First-principles data

At the r2SCAN+rVV10 with HSE06 band edges level, a cobalt atom occupying an aluminum lattice site (Co$_\text{Al}$) in Sr$_2$TbAlSe$_5$ (Cmc2$_1$) (growth conditions giving the lowest defect formation energy) shows a formation energy at the VBM for charge state +2 of 0.89 eV, a formation energy at the VBM for charge state +1 of 0.60 eV, a formation energy at the VBM for charge state 0 of 0.75 eV, a formation energy at the VBM for charge state -1 of 1.51 eV and a formation energy at the VBM for charge state -2 of 3.88 eV.

According to r2SCAN with HSE06 band edges, As vacancy in Mg2Si2AsP3 (C2) (in the growth that favours it most) has a formation energy at the VBM for charge state +3 of 1.38 eV, a formation energy at the VBM for charge state +2 of 1.66 eV, a formation energy at the VBM for charge state +1 of 2.00 eV, a formation energy at the VBM for charge state 0 of 2.90 eV and a formation energy at the VBM for charge state -1 of 4.20 eV.

At the r2SCAN with HSE06 band edges level, the hydrogen interstitial (H$_\text{i}$) in γ-Sn$_3$N$_4$ (growth conditions giving the lowest defect formation energy) shows a formation energy at the VBM for charge state +1 of -0.50 eV and a formation energy at the VBM for charge state 0 of 1.13 eV.

At the r2SCAN with HSE06 band edges level, a silicon atom occupying an aluminum lattice site (Si$_\text{Al}$) in Sr$_2$Al$_2$O$_5$ (Ima2) (4b position, fractional coordinates 0.25, 0.57, 0.02, optimal growth conditions for forming the defect) shows a formation energy at the VBM for charge state +1 of -2.69 eV.